Simulation summary

1. Zr2Nb3Fe in R-3m: MACE-MPA-0 (machine-learned potential) (remark: doubtful: it relaxed to a cell whose proportions differ from the given one's by over 8%) arithmetic mean of the Voigt and Reuss shear moduli 45.73 GPa, Hill-averaged Young's modulus 123.5 GPa, elastic stiffness coefficient c11 217.6 GPa, elastic stiffness coefficient c12 123.8 GPa, elastic stiffness coefficient c13 104.7 GPa, elastic stiffness coefficient c33 158.7 GPa
2. tetragonal W₄Os₈Ga₃Sn in #139: PET-OMAD-S (machine-learned potential) arithmetic mean of the Voigt and Reuss shear moduli 91.68 GPa, Hill-averaged Young's modulus 247.6 GPa, highest Gamma-point phonon wavenumber of the calculated cell 242.9 cm-1, polycrystalline Poisson's ratio ν (Hill average) 0.350, isotropic aggregate V_P 4.662 km/s, S-wave velocity of the polycrystalline material 2.237 km/s
3. Zr2TaRh in P4/mmm: PET-OMAD-S (machine-learned potential) arithmetic mean of the Voigt and Reuss shear moduli 40.04 GPa, Hill-averaged Young's modulus 109.8 GPa, elastic stiffness coefficient c11 182.1 GPa, elastic stiffness coefficient c12 149.3 GPa, elastic stiffness coefficient c13 106.4 GPa, elastic stiffness coefficient c33 196.7 GPa
4. monoclinic Ge₂Te₃S in #5: MACE-MPA-0 (machine-learned potential) (remark: doubtful: it relaxed to a cell whose proportions differ from the given one's by over 8%) arithmetic mean of the Voigt and Reuss shear moduli 8.09 GPa, Hill-averaged Young's modulus 20.97 GPa, highest Gamma-point phonon wavenumber of the calculated cell 330.4 cm-1, mixing energy relative to GeS₂ and GeTe₂ in the I-42d structure 0.416 meV atom⁻¹, polycrystalline Poisson's ratio ν (Hill average) 0.296, isotropic aggregate V_P 2.445 km/s
5. La5YBi2Te4 in C2: PET-OMAD-S (machine-learned potential) arithmetic mean of the Voigt and Reuss shear moduli 13.95 GPa, Hill-averaged Young's modulus 38.85 GPa, highest Gamma-point phonon wavenumber of the calculated cell 145.3 cm-1, mixing energy relative to Y₃BiTe₂ and La₃BiTe₂ in the Immm structure 2.561 meV atom⁻¹, polycrystalline Poisson's ratio ν (Hill average) 0.393, isotropic aggregate V_P 3.299 km/s
6. tetragonal Mn₄FeNi₁₅ in #123: MEAM (force field) arithmetic mean of the Voigt and Reuss shear moduli 75.14 GPa, Hill-averaged Young's modulus 197.6 GPa, elastic stiffness coefficient c11 245.3 GPa, elastic stiffness coefficient c12 143.7 GPa, elastic stiffness coefficient c13 143.1 GPa, elastic stiffness coefficient c33 247.7 GPa
7. monoclinic CoNi₃B₄ in #8: SevenNet-l3i5 (machine-learned potential) arithmetic mean of the Voigt and Reuss shear moduli 82.45 GPa, Hill-averaged Young's modulus 225.8 GPa, highest Gamma-point phonon wavenumber of the calculated cell 739.6 cm-1, mixing energy relative to NiB and CoB in the Cmcm structure 6.670 meV atom⁻¹, polycrystalline Poisson's ratio ν (Hill average) 0.369, isotropic aggregate V_P 7.419 km/s
8. orthorhombic PdNiGeSi in #26: PET-OMat-S (machine-learned potential) arithmetic mean of the Voigt and Reuss shear moduli 54.47 GPa, Hill-averaged Young's modulus 144.6 GPa, polycrystalline Poisson's ratio ν (Hill average) 0.328, isotropic aggregate V_P 5.252 km/s, S-wave velocity of the polycrystalline material 2.659 km/s, θ_D^el 365.4 K
9. Ni4Cu3 in I4/mmm: MACE-MPA-0 (machine-learned potential) arithmetic mean of the Voigt and Reuss shear moduli 71.12 GPa, Hill-averaged Young's modulus 186.7 GPa, elastic stiffness coefficient c11 293.9 GPa, elastic stiffness coefficient c12 60.41 GPa, elastic stiffness coefficient c13 136.4 GPa, elastic stiffness coefficient c33 240.1 GPa
10. tetragonal Ti₃TaMn₂ in #123: MACE-MPA-0 (machine-learned potential) arithmetic mean of the Voigt and Reuss shear moduli 49.85 GPa, Hill-averaged Young's modulus 135.9 GPa, elastic stiffness coefficient c11 266.5 GPa, elastic stiffness coefficient c12 112.3 GPa, elastic stiffness coefficient c13 121.4 GPa, elastic stiffness coefficient c33 244.2 GPa
11. monoclinic SnSi₄Ge₄C in #8: PBEsol arithmetic mean of the Voigt and Reuss shear moduli 52.95 GPa, Hill-averaged Young's modulus 131.4 GPa, highest Gamma-point phonon wavenumber of the calculated cell 693.9 cm-1, polycrystalline Poisson's ratio ν (Hill average) 0.241, hardness (Vickers, empirical estimate) 7.995 GPa, isotropic aggregate V_P 5.881 km/s
12. Mg2TiCuZn2CdSi2 in Amm2: PET-MAD-S 1.6 (machine-learned potential) arithmetic mean of the Voigt and Reuss shear moduli 42.90 GPa, Hill-averaged Young's modulus 110.7 GPa, highest Gamma-point phonon wavenumber of the calculated cell 318.2 cm-1, mixing energy relative to Mg₃CuZn₂CdSi₂ and Ti₃CuZn₂CdSi₂ in the Amm2 structure -12.54 meV atom⁻¹, polycrystalline Poisson's ratio ν (Hill average) 0.290, isotropic aggregate V_P 5.285 km/s